First-principles data

We ran DFT (r2SCAN) on a (11-20)-oriented surface of Al2Ga2NP3 (P3m1) (9.2 Å film) and found that its electron affinity is 3.64 eV.
We ran HISS on a (10-10)-oriented surface of O5Sc2Zn2 (P-3m1) (11.0 Å film) and found that its electron affinity is 2.76 eV.
When a (11-20)-oriented surface of AsAu2PSr2 (P-6m2) (8.8 Å film) is calculated with optB88-vdW, the electron affinity is 3.53 eV.
When a sheet of OPoTh (P4/nmm) (1 layer) is calculated with DFT (LDA), the electron affinity is 4.65 eV.
We ran HISS on a (11-20)-oriented surface of Br6CsMnSc (P312) (13.6 Å film) and found that its electron affinity is 3.12 eV.
When the (001) surface of B-Ta2O5 (C2/c) (5.4 Å film) is calculated with hybrid DFT (HSE06), the electron affinity is 4.40 eV. When Ta2O5 (phase not stated) is measured, the electron affinity is 3.3 eV.
When a (10-11)-oriented surface of N2SeZr2 (P63/mmc) (6.1 Å film) is calculated with HISS, the electron affinity is 4.73 eV.
When a sheet of Hf2S3Se (Pm) (1 layer) is calculated with GAM (remark: doubtful), the electron affinity is 4.86 eV.
We ran mTASK on a sheet of Ag2Cl6Hf (P-31m) (4 layers) (remark: doubtful: the cell may not be fully relaxed) and found that its electron affinity is 3.30 eV.
When a (110)-oriented surface of LiNa3O5W (P-1) (8.7 Å film) is calculated with r2SCAN+D3(BJ), the electron affinity is 1.35 eV.
When a (010)-oriented surface of alpha-PbO2-type F2Mg (5.6 Å film) is calculated with sX-LDA, the electron affinity is 2.34 eV.
When a (010)-oriented surface of In5P4Sb (Cm) (6.4 Å film) is calculated with hybrid DFT (HSE06), the electron affinity is 4.35 eV.